formula & space group & system & method & remark & principal ⁸⁹Y hyperfine value (smallest in size) [MHz] & principal ⁸⁹Y hyperfine value (middle in size) [MHz] & principal ⁸⁹Y hyperfine value (largest in size) [MHz] \\
\hline
polar orthorhombic HfO2 & Pca2_1 & Y(Hf)-Al(Hf), charge -1, spin 1/2, about C1 symmetry, nucleus: Y with 7 O at 2.13 to 2.56 Å, part of the defect, 2.56 Å from the atom with the most spin & HSE06 & this charge is never the stable one; the electron may be partly the host's own; the isotropic part lacks core polarization & 0.64 & 0.68 & -2.54 \\